r²SCAN+rVV10 predicts that Zn substituting for Co in BaCo2Ge2 [I4/mmm] (25% Zn) has a density of states within about 0.4 eV of the Fermi energy of 0.581 states/eV per atom, a near-EF spin polarization of -9.79 %, a total magnetic moment per cell of 2.816 μ_B and a maximum site-projected spin moment of 1.317 μ_B.
vdW-DF2 predicts that Sc substituting for Zr in ZrPt2Se4Te2 [P3m1] (1 in 4) has a density of states within about 0.4 eV of the Fermi energy of 0.235 states/eV per atom.